Calculated properties

At the scalar-relativistic r2SCAN level, an isolated pair of neutral Xe and Cs atoms (lowest electronic state found, spin-unrestricted) shows a N↑ − N↓ at 4 Å separation of 1.